DFT results

## Ba2Ag4SbAs3 (C222), Sn substituting for As (5-fold site), 1 in 9
SevenNet-0 (machine-learned potential) results
substitution energy E_sub: 0.19 eV